Computed values

According to hybrid DFT (HSE06), Al on Si's site next to B on Si's site in diamond cubic Si [Fd-3m] (net spin 1 μB at charge -1 and 0 μB at charge -2) (remark: the pair isn't bound at some charges; such energies were too low in their lab check) has a vertical emission energy if radiative (electron capture at charge -1) of 0.53 eV and a vertical photoionization energy (hole release from charge -1) of 0.61 eV.